Calculated properties

| crystal | symmetry | theory | result |
|---|---|---|---|
| PbLa2ZrO6 | P21/c | SevenNet-0+D3(BJ) (machine-learned potential) | Hill-averaged shear modulus G_H 34.18 GPa; Hill-averaged Young's modulus 90.19 GPa |
| Hf2Si2PCl | P4mm | PBE | Hill-averaged shear modulus G_H 76.55 GPa; Hill-averaged Young's modulus 188.2 GPa; elastic constant C11 213.9 GPa; elastic constant C12 73.82 GPa; elastic constant C13 73.66 GPa; elastic constant C33 176.9 GPa |
| Re5As4 | I4/m, No. 87 | PET-OMAD-S (machine-learned potential) | Hill-averaged shear modulus G_H 54.64 GPa; Hill-averaged Young's modulus 145.2 GPa; elastic constant C11 174.7 GPa; elastic constant C12 127.0 GPa; elastic constant C13 100.8 GPa; elastic constant C33 272.1 GPa |
| ZnGeCS | Pmm2, No. 25 | PBEsol | Hill-averaged shear modulus G_H 61.13 GPa; Hill-averaged Young's modulus 155.2 GPa; polycrystalline Poisson's ratio ν (Hill average) 0.269; polycrystalline longitudinal sound velocity 6.292 km s⁻¹; transverse wave speed c_T in a polycrystalline solid 3.536 km s⁻¹ |